Sc₄GaAl₂N₇ (R3m, #160) by DFT (PBE) -> E_f -1.38 eV/atom